formula & symmetry & case & theory & remark & surface formation energy [J/m²] \\
\hline
TiTa2 & I4/mmm & (110) surface, 9.3 Å film & CHGNet 0.3.0 (machine-learned potential) & - & 1.7 \\
V6Mo & C2/m & (100) surface, 8.9 Å film & HSE06 & doubtful: it includes the strain energy of another functional's geometry & 3.0 \\
Ag5Al4 & I4/mmm & (110) surface, 12.3 Å film & HSE06 & doubtful: it includes the strain energy of another functional's geometry & 0.9 \\
cubic Mg$_6$In$_2$N(111) & Fm$\bar{3}$m, #225 & t$_{film}$ = 10.2 Å & PET-MAD-S 1.6 (machine-learned potential) & - & 0.6 \\
orthorhombic Ti$_5$VRh$_6$(001) & Immm, #71 & t$_{film}$ = 12.1 Å & vdW-DF3-opt1 & doubtful: it includes the strain energy of another functional's geometry & 2.5 \\
tetragonal FeTi$_2$Si$_2$(100) & P4/mbm, #127 & t$_{film}$ = 12.0 Å & PBEsol & - & 2.6 \\
orthorhombic MgYAl$_4$(100) & Immm, #71 & t$_{film}$ = 11.2 Å & r2SCAN & - & 1.2 \\
orthorhombic HfTa$_5$Mo$_6$(001) & Immm, #71 & t$_{film}$ = 6.8 Å & HSEsol & doubtful: it includes the strain energy of another functional's geometry & 3.2 \\